clean (110) surface of GaAs, F atom (bonded to 2 Ga of the surface) of reacted ClF3 (split into Cl (on As), F (on As) and 2 × F (on Ga)), at a coverage of 0.74/nm² by r2SCAN+rVV10 (remark: other products may be lower) => distance from F to the nearest surface Ga atom 1.94 Å, maximum F–Ga bond distance to the substrate 2.01 Å, vertical offset Δz from the highest non-H atom of the pre-adsorption surface -1.1 Å